Relaxed structures from a DFT study of these cases:
- B on Si's site with added H near the interface of SiO2 on Si(001) (model 2)
- B on Si's site near the interface of SiO2 on Si(001) (model 2)

They can include metastable forms and reference structures, such as a clean host or a free molecule. Learned potentials proposed many of the starting structures, and made any amorphous part.

A periodic cell (BH7O84Si166, charge -2), relaxed in r2SCAN:
258
Lattice="12.1738 0 0 0 12.1738 0 0.0833 -0.0539 29.9199" pbc="T T T"
H 12.099 8.175 0.054
Si 9.055 6.94 0.209
Si 7.024 10.744 0.552
Si 4.1 5.243 0.671
O 7.837 7.923 0.661
Si 0.927 0.409 0.831
O 8.594 5.559 0.917
H 3.519 1.23 1.11
Si 10.054 3.007 1.101
O 3.85 6.794 1.058
Si 11.148 7.748 1.097
O 2.037 11.419 1.141
Si 4.904 1.757 1.226
Si 0.018 4.094 1.232
Si 10.902 11.639 1.268
Si 7.305 8.832 1.947
O 2.975 9.096 1.879
Si 6.138 0.051 2.223
Si 8.725 4.589 2.239
Si 1.126 2.332 2.313
Si 4.73 3.757 2.376
Si 3.529 7.647 2.42
Si 9.912 1.146 2.488
Si 12.045 6.066 2.474
Si 10.977 9.647 2.472
Si 2.503 10.559 2.46
Si 6.732 4.271 3.545
Si 5.575 7.997 3.513
Si 7.923 0.657 3.647
Si 9.014 9.184 3.628
Si 4.342 11.492 3.624
Si 2.951 3.004 3.694
Si 1.788 6.675 3.716
Si 10.259 5.459 3.831
Si 0.624 10.214 3.832
Si 11.635 1.809 3.888
Si 6.118 6.124 4.909
Si 3.67 1.159 4.99
Si 7.302 2.473 5.002
Si 4.933 9.713 5.027
Si 8.478 10.987 5.032
Si 2.381 4.837 5.066
Si 9.618 7.349 5.058
Si 0.033 12.094 5.136
Si 10.956 3.653 5.171
Si 1.213 8.428 5.183
Si 4.282 5.476 6.326
Si 1.879 0.548 6.423
Si 5.483 1.823 6.366
Si 9.098 3.037 6.447
Si 7.84 6.697 6.426
Si 11.482 7.89 6.441
Si 3.1 9.092 6.417
Si 6.698 10.347 6.428
Si 10.321 11.535 6.423
Si 0.603 4.267 6.5
Si 4.884 3.654 7.729
Si 6.084 0.002 7.759
Si 9.724 1.191 7.782
Si 1.233 2.38 7.772
Si 8.473 4.867 7.796
Si 12.117 6.093 7.822
Si 3.684 7.276 7.761
Si 7.262 8.517 7.803
Si 10.931 9.727 7.806
Si 2.478 10.915 7.795
Si 7.903 0.586 9.136
Si 11.571 1.778 9.136
Si 3.056 3.023 9.093
Si 1.818 6.721 9.1
Si 0.619 10.333 9.144
Si 6.657 4.272 9.173
Si 10.303 5.455 9.172
Si 5.463 7.878 9.182
Si 9.105 9.103 9.151
Si 4.285 11.561 9.153
Si 2.398 4.86 10.388
Si 3.658 1.207 10.51
Si 7.256 2.394 10.492
Si 10.937 3.599 10.486
Si 9.726 7.302 10.53
Si 1.23 8.527 10.528
Si 4.864 9.734 10.52
Si 8.519 10.939 10.504
Si 12.198 12.145 10.54
Si 5.984 6.06 10.582
Si 9.102 2.956 11.815
Si 0.611 4.261 11.793
Si 7.881 6.707 11.85
Si 1.858 0.602 11.916
Si 5.461 1.793 11.909
Si 11.563 7.916 11.887
Si 3.039 9.182 11.911
Si 6.697 10.351 11.867
Si 10.358 11.494 11.882
Si 4.018 5.409 11.993
H 2.669 4.975 12.871
Si 8.513 4.822 13.1
Si 9.715 1.134 13.208
Si 1.301 2.499 13.181
Si 12.184 6.068 13.18
Si 3.655 7.361 13.232
Si 7.365 8.58 13.233
Si 4.886 3.631 13.256
Si 10.985 9.71 13.33
Si 6.027 12.116 13.277
Si 2.429 10.96 13.36
Si 11.618 1.796 14.418
Si 6.757 4.261 14.527
Si 10.292 5.417 14.463
Si 1.877 6.54 14.525
Si 5.527 7.971 14.525
Si 7.874 0.522 14.597
Si 3.021 3.287 14.633
Si 9.15 9.134 14.72
Si 0.608 10.313 14.768
Si 4.253 11.544 14.773
B 2.521 4.993 15.685
Si 11.085 3.614 15.764
Si 6.294 6.176 15.822
Si 3.654 1.374 15.947
Si 7.436 2.454 15.86
Si 9.383 7.068 15.897
Si 12.178 0.136 15.98
Si 1.134 8.309 15.979
Si 4.835 9.569 16.122
Si 8.507 10.983 16.143
O 7.833 6.629 16.447
Si 0.866 4.518 16.765
Si 3.999 5.904 16.878
Si 9.426 2.629 17.15
Si 10.132 0.296 17.204
Si 5.577 2.005 17.197
Si 11.499 7.213 17.157
Si 1.815 0.882 17.332
Si 3.18 8.168 17.266
O 0.084 5.805 17.484
Si 6.743 9.972 17.522
O 5.359 3.36 18.078
H 2.168 11.909 18.211
O 6.021 0.877 18.285
Si 1.49 3.004 18.415
O 9.176 3.375 18.629
Si 4.237 4.393 18.64
O 11.272 7.78 18.669
O 3.032 8.481 18.894
O 2.922 3.511 19.047
O 10.119 10.116 18.99
Si 6.042 11.614 19
Si 10.569 11.636 19.322
Si 7.215 8.446 19.369
O 6.252 7.122 19.48
O 8.779 7.974 19.567
Si 10.261 8.626 19.565
O 4.563 11.345 19.626
O 0.421 3.019 19.663
O 12.123 11.707 19.839
O 4.832 4.959 20.047
Si 8.935 3.194 20.215
O 7.079 11.683 20.258
O 7.958 1.94 20.484
Si 2.95 8.318 20.493
Si 5.368 6.359 20.618
H 6.867 9.234 20.576
O 9.683 12.13 20.601
O 2.383 0.049 20.813
O 1.449 7.904 20.95
Si 8.179 0.422 20.989
O 10.332 2.887 20.965
O 8.251 4.474 20.952
O 4.085 7.277 21.029
O 10.996 8.764 21
Si 3.683 11.257 20.964
Si 0.8 -0.019 21.148
Si 11.933 2.815 21.105
O 3.224 9.737 21.209
O 0.254 1.395 21.697
Si 12.204 7.965 21.721
O 11.667 6.447 21.832
O 6.303 5.966 21.903
O 0.167 3.926 22.198
O 4.581 11.68 22.24
Si 7.341 4.771 22.267
O 0.66 11.072 22.321
H 8.025 0.313 22.445
O 6.599 3.394 22.73
Si 12.006 5.317 22.916
O 0.161 8.686 23.181
O 8.242 5.212 23.555
Si 12.235 10.259 23.557
O 4.964 1.571 23.737
O 1.135 5.811 23.718
Si 4.607 0.003 23.765
O 10.711 10.767 23.791
O 10.816 5.262 23.996
Si 6.112 2.638 24.074
O 3.151 11.926 24.43
Si 9.415 4.781 24.59
O 5.713 11.411 24.65
O 9.533 3.168 24.73
O 7.316 1.848 24.837
O 8.206 10.631 24.773
O 0.955 10.539 24.891
O 3.228 5.223 25.003
O 5.601 6.356 24.952
O 6.31 8.884 24.954
Si 9.724 11.097 25.025
O 5.481 3.747 25.057
O 9.651 0.536 25.246
Si 1.642 5.41 25.18
Si 8.819 1.914 25.447
Si 6.727 10.393 25.357
Si 4.736 5.096 25.485
Si 2.387 10.998 25.5
O 0.97 3.98 25.599
Si 6.037 7.603 25.88
O 3.3 9.716 25.885
O 9.188 5.464 26.049
O 1.28 6.619 26.203
O 10.306 10.178 26.221
O 2.915 2.483 26.555
O 7.369 7.248 26.723
O 0.456 1.561 26.818
Si 1.374 2.922 26.766
O 4.842 7.907 26.927
O 2.164 11.773 26.901
O 8.759 2.234 27.028
O 6.679 10.53 26.989
O 4.723 5.15 27.103
H 3.618 2.648 27.193
Si 8.271 6.021 27.264
Si 3.724 9.004 27.287
O 12.016 8.504 27.493
Si 1.089 7.432 27.595
Si 11.126 9.878 27.57
Si 0.904 0.238 27.679
O 7.294 4.809 27.744
O 12.009 11.212 27.841
O 2.42 8.303 27.934
O 5.425 2.912 28.079
O 1.125 3.705 28.141
Si 5.761 4.506 28.147
O 5.511 0.293 28.262
O 4.418 10.058 28.315
Si 5.84 10.865 28.368
O 9.276 0.154 28.499
Si 8.871 1.723 28.543
O 9.142 6.582 28.514
O 0.919 6.282 28.739
O 10.001 9.792 28.756
Si 5.857 1.673 29.051
O 1.262 0.749 29.175
O 7.451 1.828 29.302
Si 1.303 4.787 29.31
O 9.874 2.651 29.402
O 5.48 5.13 29.6
Si 9.388 11.095 29.592
O 2.88 4.715 29.742

A periodic cell (BH7O84Si166, charge -1, net moment 1 μB), relaxed in r2SCAN:
258
Lattice="12.1738 0 0 0 12.1738 0 0.0833 -0.0539 29.9199" pbc="T T T"
H 12.111 8.177 0.055
Si 9.063 6.945 0.21
Si 7.026 10.745 0.545
Si 4.103 5.245 0.667
O 7.845 7.93 0.661
Si 0.93 0.409 0.822
O 8.597 5.57 0.926
H 3.522 1.228 1.112
Si 10.059 3.008 1.098
O 3.853 6.795 1.056
Si 11.157 7.753 1.096
O 2.039 11.42 1.142
Si 4.906 1.756 1.221
Si 0.022 4.096 1.224
Si 10.905 11.643 1.262
Si 7.311 8.837 1.943
O 2.977 9.098 1.882
Si 6.141 0.05 2.217
Si 8.729 4.588 2.236
Si 1.129 2.333 2.304
Si 4.732 3.755 2.37
Si 3.533 7.648 2.415
Si 9.916 1.148 2.487
Si 12.05 6.067 2.468
Si 10.987 9.653 2.469
Si 2.506 10.562 2.457
Si 6.733 4.268 3.538
Si 5.58 7.998 3.507
Si 7.924 0.658 3.641
Si 9.025 9.184 3.624
Si 4.346 11.493 3.62
Si 2.954 3.003 3.686
Si 1.792 6.676 3.709
Si 10.267 5.456 3.824
Si 0.63 10.222 3.833
Si 11.642 1.809 3.882
Si 6.121 6.123 4.898
Si 3.672 1.16 4.984
Si 7.299 2.472 4.997
Si 9.632 7.346 5.049
Si 4.934 9.71 5.022
Si 8.485 10.989 5.024
Si 2.385 4.837 5.056
Si 0.042 12.104 5.14
Si 10.965 3.653 5.164
Si 1.217 8.43 5.174
Si 4.285 5.476 6.314
Si 1.889 0.56 6.429
Si 5.48 1.821 6.363
Si 9.104 3.031 6.431
Si 7.846 6.7 6.407
Si 11.495 7.882 6.436
Si 3.099 9.092 6.411
Si 6.699 10.356 6.414
Si 10.326 11.535 6.415
Si 0.611 4.268 6.491
Si 4.875 3.655 7.724
Si 6.086 0.001 7.758
Si 9.724 1.191 7.772
Si 1.244 2.398 7.779
Si 8.49 4.87 7.768
Si 12.138 6.087 7.825
Si 3.674 7.268 7.752
Si 7.273 8.525 7.776
Si 10.933 9.72 7.788
Si 2.482 10.918 7.788
Si 7.906 0.587 9.131
Si 11.573 1.776 9.121
Si 3.063 3.035 9.125
Si 6.68 4.249 9.134
Si 1.831 6.708 9.132
Si 5.458 7.913 9.141
Si 9.105 9.109 9.133
Si 0.62 10.32 9.12
Si 10.308 5.46 9.155
Si 4.287 11.559 9.152
Si 3.665 1.206 10.511
Si 7.263 2.395 10.491
Si 10.927 3.599 10.463
Si 2.441 4.869 10.47
Si 6.092 6.099 10.483
Si 9.728 7.309 10.506
Si 1.23 8.528 10.522
Si 4.855 9.732 10.525
Si 8.519 10.937 10.493
Si 12.189 12.127 10.503
Si 9.102 2.966 11.823
Si 0.587 4.24 11.78
Si 4.276 5.485 11.832
Si 1.848 0.551 11.87
Si 5.457 1.826 11.915
Si 7.903 6.731 11.859
Si 11.557 7.921 11.866
Si 3.038 9.139 11.921
Si 6.692 10.364 11.852
Si 10.362 11.493 11.862
Si 1.239 2.427 13.117
Si 8.479 4.828 13.108
Si 12.161 6.06 13.143
Si 9.703 1.122 13.196
Si 4.846 3.691 13.245
Si 3.67 7.279 13.22
Si 7.355 8.603 13.232
Si 11 9.72 13.316
Si 2.432 10.94 13.349
Si 6.024 12.134 13.259
Si 11.588 1.776 14.425
Si 10.286 5.416 14.434
Si 2.939 3.198 14.54
Si 1.842 6.511 14.497
Si 5.528 7.951 14.534
Si 7.865 0.517 14.587
Si 6.719 4.309 14.569
Si 9.166 9.166 14.695
Si 4.255 11.549 14.745
Si 0.624 10.309 14.771
B 2.207 4.808 15.517
Si 10.941 3.576 15.748
Si 7.379 2.44 15.839
Si 3.622 1.366 15.909
Si 6.449 6.269 15.884
Si 9.502 7.123 15.855
Si 12.166 0.133 16
Si 1.22 8.292 15.961
Si 4.878 9.609 16.102
Si 8.508 10.989 16.143
H 3.178 5.111 16.277
O 7.99 6.677 16.461
Si 0.677 4.444 16.741
Si 4.454 6.212 17.115
Si 11.572 7.248 17.125
Si 10.111 0.296 17.219
Si 5.529 2 17.167
Si 9.331 2.608 17.155
Si 1.81 0.908 17.333
Si 3.261 8.262 17.283
O 0.05 5.798 17.48
Si 6.768 9.969 17.525
O 5.336 3.363 18.041
H 2.197 11.94 18.203
O 5.936 0.861 18.252
Si 1.477 3.045 18.399
O 9.116 3.388 18.616
Si 4.305 4.454 18.645
O 11.366 7.898 18.602
O 2.896 3.697 18.921
O 2.994 8.549 18.897
O 10.054 10.131 19.034
Si 6.021 11.61 18.99
Si 10.538 11.644 19.347
Si 7.292 8.423 19.362
O 6.299 7.13 19.539
O 8.848 7.897 19.471
Si 10.294 8.626 19.534
O 4.554 11.303 19.625
O 0.497 3.033 19.707
O 12.101 11.699 19.833
O 4.894 4.93 20.085
Si 8.922 3.211 20.213
O 7.066 11.714 20.233
O 7.943 1.963 20.494
Si 2.947 8.324 20.498
O 9.665 -0.014 20.621
H 7.043 9.247 20.568
Si 5.393 6.356 20.653
O 2.37 0.026 20.793
O 10.347 2.894 20.903
Si 8.154 0.443 20.996
O 8.259 4.49 20.97
O 4.083 7.261 20.99
O 1.454 7.891 20.952
O 11.004 8.731 20.98
Si 3.677 11.246 20.971
Si 0.788 -0.036 21.142
Si 11.94 2.809 21.114
O 3.234 9.724 21.245
O 0.236 1.375 21.692
Si 12.207 7.943 21.722
O 11.678 6.423 21.829
O 6.31 5.975 21.948
O 0.144 3.898 22.233
O 4.577 11.704 22.229
Si 7.354 4.777 22.295
O 0.655 11.048 22.307
H 7.979 0.32 22.447
O 6.613 3.397 22.745
Si 12.011 5.307 22.932
O 0.151 8.671 23.178
O 8.26 5.217 23.575
Si 12.234 10.245 23.554
O 4.972 1.573 23.745
O 1.153 5.8 23.712
Si 4.608 0.007 23.763
O 10.714 10.761 23.789
O 10.831 5.276 24.021
Si 6.123 2.636 24.087
O 3.152 11.924 24.424
Si 9.432 4.782 24.609
O 5.714 11.402 24.635
O 9.548 3.168 24.733
O 7.329 1.842 24.841
O 8.21 10.638 24.769
O 0.962 10.526 24.88
O 3.241 5.22 25.005
O 5.615 6.353 24.957
O 6.325 8.88 24.953
Si 9.729 11.096 25.025
O 5.495 3.743 25.074
O 9.666 0.535 25.248
Si 1.655 5.406 25.179
Si 6.732 10.392 25.349
Si 8.833 1.911 25.449
Si 4.748 5.095 25.492
Si 2.392 10.991 25.493
O 0.982 3.977 25.597
Si 6.05 7.602 25.882
O 3.309 9.713 25.878
O 9.203 5.457 26.069
O 1.287 6.617 26.197
O 10.307 10.173 26.221
O 2.921 2.468 26.559
O 7.381 7.248 26.728
O 0.459 1.558 26.813
Si 1.382 2.916 26.763
O 4.854 7.909 26.927
O 2.163 11.763 26.894
O 8.768 2.235 27.029
O 6.68 10.534 26.982
O 4.73 5.154 27.11
H 3.627 2.653 27.188
Si 8.28 6.022 27.273
Si 3.73 9.002 27.281
O 12.021 8.502 27.492
Si 1.095 7.43 27.587
Si 11.13 9.874 27.567
Si 0.907 0.234 27.672
O 7.304 4.812 27.758
O 12.009 11.211 27.843
O 2.427 8.3 27.928
O 5.433 2.915 28.081
O 1.133 3.699 28.138
Si 5.769 4.508 28.151
O 5.513 0.294 28.262
O 4.42 10.058 28.312
Si 5.839 10.866 28.358
O 9.279 0.151 28.497
Si 8.876 1.721 28.542
O 9.153 6.585 28.521
O 0.923 6.281 28.734
O 10.007 9.788 28.758
Si 5.864 1.673 29.047
O 1.267 0.746 29.17
O 7.457 1.824 29.305
Si 1.307 4.787 29.3
O 9.88 2.646 29.404
O 5.487 5.128 29.607
Si 9.392 11.092 29.586
O 2.881 4.714 29.744

A periodic cell (BH7O84Si166), relaxed in r2SCAN:
258
Lattice="12.1738 0 0 0 12.1738 0 0.0833 -0.0539 29.9199" pbc="T T T"
H 12.124 8.185 0.059
Si 9.064 6.947 0.198
Si 7.027 10.746 0.545
Si 4.106 5.249 0.661
O 7.849 7.931 0.661
Si 0.929 0.411 0.824
O 8.605 5.573 0.922
H 3.52 1.23 1.126
Si 10.058 3.01 1.095
O 3.866 6.8 1.059
Si 11.16 7.756 1.087
O 2.04 11.424 1.147
Si 4.906 1.757 1.221
Si 0.022 4.096 1.217
Si 10.905 11.645 1.265
Si 7.315 8.838 1.94
O 2.981 9.1 1.889
Si 6.144 0.052 2.216
Si 8.731 4.594 2.232
Si 1.128 2.336 2.304
Si 4.734 3.759 2.366
Si 3.537 7.649 2.415
Si 9.916 1.151 2.487
Si 12.05 6.068 2.461
Si 10.989 9.653 2.466
Si 2.508 10.564 2.458
Si 6.735 4.274 3.533
Si 5.584 7.999 3.509
Si 7.924 0.661 3.642
Si 9.028 9.185 3.623
Si 4.35 11.495 3.62
Si 2.955 3.006 3.682
Si 1.791 6.675 3.705
Si 10.271 5.46 3.823
Si 0.63 10.223 3.832
Si 11.641 1.813 3.882
Si 6.124 6.124 4.899
Si 3.672 1.163 4.98
Si 7.304 2.481 4.993
Si 9.637 7.349 5.05
Si 4.937 9.712 5.022
Si 8.488 10.99 5.022
Si 2.386 4.837 5.054
Si 0.041 12.106 5.137
Si 10.965 3.656 5.164
Si 1.218 8.429 5.171
Si 4.286 5.476 6.313
Si 1.889 0.561 6.425
Si 5.482 1.833 6.353
Si 9.105 3.032 6.434
Si 7.853 6.698 6.407
Si 11.498 7.889 6.44
Si 3.099 9.093 6.408
Si 6.704 10.355 6.413
Si 10.327 11.538 6.415
Si 0.612 4.268 6.491
Si 6.096 0.016 7.737
Si 4.87 3.657 7.727
Si 3.677 7.269 7.749
Si 9.726 1.192 7.775
Si 1.241 2.395 7.78
Si 8.493 4.871 7.774
Si 12.135 6.086 7.822
Si 7.285 8.523 7.775
Si 10.937 9.728 7.795
Si 2.48 10.917 7.783
Si 7.906 0.586 9.129
Si 11.577 1.769 9.129
Si 3.056 3.032 9.13
Si 6.679 4.243 9.136
Si 1.829 6.712 9.123
Si 5.465 7.913 9.133
Si 9.113 9.108 9.142
Si 0.62 10.336 9.134
Si 4.293 11.585 9.116
Si 10.315 5.454 9.162
Si 3.656 1.197 10.509
Si 7.261 2.388 10.493
Si 10.931 3.589 10.469
Si 2.411 4.871 10.466
Si 6.1 6.1 10.485
Si 9.741 7.303 10.513
Si 1.225 8.526 10.515
Si 4.896 9.773 10.473
Si 8.525 10.94 10.496
Si 12.195 12.137 10.538
Si 9.105 2.946 11.82
Si 0.581 4.224 11.806
Si 4.267 5.432 11.814
Si 3.056 9.234 11.83
Si 1.857 0.577 11.912
Si 5.448 1.799 11.904
Si 7.915 6.719 11.868
Si 11.565 7.921 11.891
Si 6.703 10.368 11.86
Si 10.358 11.485 11.88
Si 3.904 7.407 13.007
Si 8.473 4.8 13.102
Si 9.703 1.116 13.21
Si 1.274 2.462 13.189
Si 4.837 3.648 13.244
Si 12.083 6.024 13.164
Si 7.378 8.598 13.235
Si 10.969 9.7 13.339
Si 6.021 12.124 13.277
Si 2.426 10.938 13.373
H 2.586 7.395 13.869
Si 11.598 1.767 14.431
Si 6.715 4.25 14.53
Si 10.233 5.378 14.488
Si 7.867 0.505 14.601
Si 2.987 3.259 14.635
Si 5.561 7.979 14.556
Si 1.596 6.429 14.724
Si 9.145 9.129 14.747
Si 0.588 10.289 14.776
Si 4.246 11.544 14.767
B 2.511 4.968 15.686
Si 11.053 3.581 15.771
Si 6.271 6.152 15.839
Si 7.42 2.437 15.854
Si 9.349 7.048 15.917
Si 12.156 0.111 15.994
Si 3.644 1.366 15.951
Si 1.053 8.317 16.091
Si 4.8 9.577 16.128
Si 8.485 10.972 16.161
O 7.802 6.604 16.46
Si 0.821 4.475 16.789
Si 3.98 5.9 16.892
Si 10.109 0.279 17.224
Si 5.571 2.005 17.199
Si 9.399 2.609 17.166
Si 11.413 7.156 17.247
Si 1.802 0.856 17.333
Si 3.165 8.16 17.294
O 0.053 5.767 17.51
Si 6.713 9.965 17.528
O 5.361 3.377 18.051
H 2.193 11.882 18.191
O 5.996 0.878 18.283
Si 1.488 2.962 18.43
O 9.156 3.366 18.627
Si 4.23 4.379 18.649
O 11.125 7.63 18.767
O 3.033 8.474 18.907
O 10.229 10.077 18.928
O 2.926 3.476 19.025
Si 6.016 11.614 19.003
Si 10.59 11.608 19.331
Si 7.126 8.47 19.42
O 6.231 7.098 19.475
Si 10.224 8.632 19.632
O 4.543 11.345 19.623
O 0.415 2.999 19.655
O 8.699 8.106 19.702
O 12.138 11.739 19.837
O 4.807 4.95 20.049
Si 8.926 3.17 20.222
O 7.081 11.653 20.229
O 7.971 1.896 20.465
Si 2.943 8.317 20.518
Si 5.354 6.344 20.634
H 6.646 9.25 20.582
O 9.672 12.048 20.599
O 2.386 0.054 20.817
O 10.332 2.854 20.947
O 8.24 4.448 20.949
O 1.434 7.915 20.945
Si 8.179 0.381 20.987
O 4.073 7.265 21.036
O 10.999 8.803 21.034
Si 3.682 11.261 20.981
Si 11.93 2.812 21.112
Si 0.806 -0.012 21.166
O 3.227 9.737 21.216
O 0.263 1.403 21.713
Si 12.202 7.98 21.749
O 11.652 6.469 21.842
O 6.299 5.947 21.9
O 0.157 3.95 22.168
O 4.593 11.682 22.24
Si 7.341 4.754 22.275
O 0.657 11.068 22.321
H 8.013 0.274 22.439
O 6.601 3.377 22.729
Si 12.001 5.329 22.917
O 0.178 8.694 23.204
O 8.247 5.209 23.548
Si 12.237 10.27 23.575
O 4.96 1.57 23.739
O 1.138 5.813 23.708
Si 4.61 0.002 23.772
O 10.712 10.772 23.794
O 10.816 5.256 23.996
Si 6.111 2.631 24.082
O 3.151 11.919 24.424
Si 9.416 4.778 24.592
O 9.528 3.166 24.728
O 5.716 11.41 24.652
O 7.315 1.838 24.838
O 8.208 10.631 24.772
O 5.605 6.354 24.95
O 0.954 10.557 24.904
O 3.23 5.223 24.994
O 6.312 8.883 24.952
Si 9.724 11.099 25.031
O 5.488 3.748 25.057
Si 1.645 5.412 25.173
O 9.653 0.537 25.252
Si 8.817 1.911 25.45
Si 6.731 10.389 25.357
Si 4.736 5.096 25.483
Si 2.393 11.003 25.509
O 0.967 3.984 25.59
Si 6.039 7.602 25.878
O 3.3 9.716 25.889
O 9.189 5.464 26.047
O 1.283 6.621 26.196
O 10.307 10.18 26.226
O 2.92 2.488 26.525
O 7.371 7.25 26.724
O 0.459 1.562 26.815
Si 1.38 2.921 26.75
O 4.844 7.905 26.925
O 2.176 11.78 26.908
O 8.754 2.237 27.03
O 6.683 10.528 26.99
O 4.722 5.148 27.102
H 3.619 2.63 27.172
Si 8.272 6.023 27.259
Si 3.725 8.999 27.287
O 12.019 8.504 27.494
Si 1.091 7.431 27.587
Si 11.134 9.879 27.569
Si 0.908 0.242 27.676
O 7.3 4.811 27.747
O 12.016 11.213 27.846
O 2.423 8.297 27.937
O 5.432 2.91 28.076
O 1.147 3.7 28.132
Si 5.765 4.505 28.14
O 5.51 0.289 28.267
O 4.42 10.05 28.32
Si 5.836 10.861 28.361
O 9.281 0.155 28.498
Si 8.87 1.722 28.541
O 9.148 6.584 28.51
O 0.913 6.281 28.733
O 10.012 9.791 28.763
Si 5.862 1.671 29.043
O 1.262 0.756 29.176
O 7.454 1.818 29.311
Si 1.307 4.788 29.293
O 9.874 2.649 29.404
O 5.485 5.125 29.598
Si 9.393 11.095 29.585
O 2.876 4.723 29.753
